{"formula": "TiIrCoAl(110) surface", "sg": "P4mm", "case": "film thickness 4.3 Å", "xc": "HSE03", "remark": "doubtful: it includes the strain energy of another functional's geometry", "surface energy [J/m²]": 2.0}
{"formula": "TiRuRhZn", "sg": "F-43m", "xc": "PBEsol", "density of states within about 0.2 eV of the Fermi level [states/eV per atom]": 0.809, "mean Fermi velocity [10⁵ m/s]": 3.398, "shear modulus (Hill average) [GPa]": 85.84, "Young's modulus (Hill average) [GPa]": 227.8, "elastic constant C11 [GPa]": 305.8, "elastic constant C12 [GPa]": 175.6}
{"formula": "Sn3Ge2Si", "sg": "Pmm2", "case": "Al(Si) (site 1 of 2), 1 in every 4 substituted", "xc": "r2SCAN", "density of states within about 0.4 eV of the Fermi level [states/eV per atom]": 0.172}
{"formula": "RuRh2Pd(11-20) surface", "sg": "R-3m", "case": "film thickness 6.7 Å", "xc": "PBEsol", "work function [eV]": 4.6}
{"formula": "SrMoF6", "sg": "R-3", "xc": "r2SCAN", "lattice constant a [Å]": 6.209, "lattice constant c [Å]": 14.95}
{"formula": "ZrIr7", "sg": "Fm-3m", "case": "neutral V(Ir) (next to 10 Ir and 2 Zr), Ir-rich case, periodic cell with 32 atoms", "xc": "mBEEF", "remark": "doubtful: it includes the strain energy of another functional's geometry", "formation energy [eV]": 2.3}
{"formula": "La2PdNiCu(001) surface", "sg": "P21/m", "case": "film thickness 14.0 Å", "xc": "PBEsol", "density of states within about 0.2 eV of the Fermi level [states/eV per atom]": 0.680}
{"formula": "ordered Mg0.5Zn0.5Se", "sg": "Cm", "case": "neutral Mg(Zn) (site 3 of 3), supercell size: 24 atoms, reference: pure elements", "xc": "HSE06", "remark": "doubtful: it includes the strain energy of another functional's geometry", "formation energy [eV]": -1.1}
{"formula": "K2LaYO4", "sg": "P2/m", "case": "Sr(K) (site 2 of 2), 1 in every 8 substituted", "xc": "r2SCAN", "substitution energy [eV]": 0.0}
{"formula": "Ru3Ir2NiAl2(110) surface", "sg": "P4/mmm", "case": "film thickness 9.6 Å", "xc": "PBEsol", "work function [eV]": 5.0}
{"formula": "ordered Sr0.375Ca0.625", "sg": "R-3m", "case": "neutral V(Sr) (next to 12 Sr), Ca-rich case, periodic cell with 32 atoms", "xc": "SevenNet-0 (machine-learned potential)", "formation energy [eV]": 0.4}
{"formula": "Ti3GaAl2", "sg": "C2/m", "xc": "SevenNet-0 (machine-learned potential)", "lowest optical phonon at the zone centre (negative if imaginary) [cm⁻¹]": 118.2}
{"formula": "ordered Mg0.5Cd0.5S0.5Se0.5", "sg": "Cm", "case": "neutral V(Se) (next to 3 Cd and 1 Mg), 36-atom supercell", "xc": "LDA", "theoretical widest gap near the Fermi level [eV]": 1.636, "theoretical gap between filled and empty levels [eV]": 1.636}
{"formula": "SrAu4Sn", "sg": "F-43m", "case": "K(Sr), 1 in every 4 substituted", "xc": "BLYP", "remark": "doubtful", "substitution energy [eV]": 1.5}
{"formula": "InSiS3", "case": "sheet", "xc": "PBEsol+D3", "electron affinity [eV]": 4.2}
{"formula": "Pb2CdS3", "sg": "Imm2", "xc": "PBEsol", "elastic Debye temperature [K]": 194.9}
{"formula": "Ti2Pt3Ni3", "sg": "Pmmm", "case": "Hf(Ti), 1 in every 8 substituted", "xc": "PBEsol", "density of states within about 0.4 eV of the Fermi level [states/eV per atom]": 0.537}
{"formula": "Fe3Al2(010) surface", "sg": "Fdd2", "case": "film thickness 12.3 Å", "xc": "HSE06", "remark": "doubtful: it includes the strain energy of another functional's geometry", "surface energy [J/m²]": 1.8}
{"formula": "hexagonal magnesium diboride(10-11) surface", "case": "film thickness 10.6 Å", "xc": "r2SCAN+rVV10", "work function [eV]": 3.6}
{"formula": "ordered Mg0.125Zn0.875O", "sg": "I-4m2", "xc": "GAM", "median energy of the optical transitions [eV]": 7.161}
{"formula": "HfTaSSe3", "sg": "P3m1", "case": "neutral V(S), supercell size: 24 atoms, reference: pure elements", "xc": "PET-OMat-S (machine-learned potential)", "remark": "doubtful: it includes the strain energy of another functional's geometry", "formation energy [eV]": 2.6}
{"formula": "Y2ScIn2(100) surface", "sg": "P4/mbm", "case": "film thickness 7.8 Å", "xc": "PBEsol", "density of states within about 0.2 eV of the Fermi level [states/eV per atom]": 1.514}
{"formula": "LaNiRuGe2(100) surface", "sg": "I-4m2", "case": "film thickness 6.1 Å", "xc": "r2SCAN", "work function [eV]": 3.7}
{"formula": "BaCuSn3(100) surface", "sg": "I4mm", "case": "film thickness 9.8 Å", "xc": "MACE-MPA-0 (machine-learned potential)", "surface energy [J/m²]": 0.4}
{"formula": "TiVSn2S8", "sg": "P2/m", "case": "2D sheet, 2-layer-thick film", "xc": "LDA", "magnetic moment [μB per atom]": 0.0}
{"formula": "Zr2TaRh", "sg": "P4/mmm", "case": "(110) surface, 4.6 Å film", "xc": "PBEsol+DMFT", "largest lasting moment of a d shell in the paramagnet [μB]": 0.042, "largest instantaneous moment of a d shell [μB]": 1.249, "mass enhancement of the quasiparticles": 1.013}
{"formula": "titanium(II) selenide (TiSe)", "sg": "P-6m2", "xc": "r2SCAN", "lattice constant a [Å]": 3.418, "lattice constant c [Å]": 3.380}
{"formula": "ordered ScAs0.5Sb0.5", "sg": "P4/mmm", "case": "Bi(As), 1 in every 8 substituted", "xc": "r2SCAN+rVV10", "substitution energy [eV]": 1.2}
{"formula": "CaY2Cu6", "sg": "P6/mmm", "case": "neutral V(Cu), supercell size: 27 atoms, reference: pure elements", "xc": "PET-MAD-S 1.6 (machine-learned potential)", "formation energy [eV]": 0.7}
{"formula": "Mn2IrAl", "sg": "F-43m", "xc": "HSE06", "remark": "doubtful: it includes the strain energy of another functional's geometry", "formation energy [eV per atom]": -0.5}
{"formula": "elpasolite cesium sodium lanthanum chloride", "sg": "Fm-3m", "case": "neutral Cl(i), supercell size: 30 atoms, reference: pure elements", "xc": "r2SCAN", "remark": "doubtful: the cell's symmetry or starting geometry may have kept it from a lower structure", "formation energy [eV]": 1.4}
{"formula": "MgPdGa(10-10) surface", "sg": "P-62m", "case": "film thickness 8.5 Å", "xc": "PET-OMAD-S (machine-learned potential)", "surface energy [J/m²]": 1.1}